## (31-1) Cd1 Cu2 Se2 Sn1 Te2 surface in C2, #5
r²SCAN+rVV10 results
remark: may be polar
γ_surf: 0.51 J m⁻²

## (0001) N1 Y2 surface in R-3m, #166
r²SCAN+rVV10 results
γ_surf: 1.09 J m⁻²

## (132) As3 In5 S3 surface in Pmm2, #25
r²SCAN+rVV10 results
γ_surf: 0.64 J m⁻²

## (130) Ca2 P2 Zn1 surface in Cmc2_1, #36
DFT-r2SCAN results
γ_surf: 0.82 J m⁻²

## (211) Ag8 Al1 Ga7 Mg16 Te32 surface in I-42m, #121
DFT-r2SCAN results
γ_surf: 0.43 J m⁻²

## (001) strontium azide surface in Fddd, #70
DFT-r2SCAN results
γ_surf: 0.36 J m⁻²

## (010) Au2 Ir1 La5 surface in Pbam, #55
r²SCAN+rVV10 results
remark: perhaps lowered by a distortion
γ_surf: 0.85 J m⁻²

## Zn2Si2As3P in C2, (210) surface
DFT-r2SCAN results
γ_surf: 0.86 J m⁻²

## (011) B3 Ba3 Br1 O9 Pb2 surface in C222_1, #20
DFT-r2SCAN results
γ_surf: 0.57 J m⁻²

## (211) O5 Sr2 Ti2 surface in P4/mmm, #123
DFT-r2SCAN results
γ_surf: 1.10 J m⁻²

## (111) Ga1 In7 O28 Si8 surface in C2, #5
DFT-r2SCAN results
γ_surf: 1.01 J m⁻²

## (11-20) Be2 Li3 Pd3 surface in P-62m, #189
DFT-r2SCAN results
γ_surf: 1.08 J m⁻²

## Ta5Nb3 in P4/mmm, (210) surface
DFT-r2SCAN results
γ_surf: 2.60 J m⁻²

## (100) Cu5 In1 Y12 surface in Immm, #71
DFT-r2SCAN results
γ_surf: 1.12 J m⁻²

## (10-14) rhombohedral BiAlO3 surface in R3c, #161
r²SCAN+rVV10 results
γ_surf: 1.51 J m⁻²

## (103) Ag1 Al2 Cu1 Se4 surface in I-42m, #121
DFT-r2SCAN results
γ_surf: 0.41 J m⁻²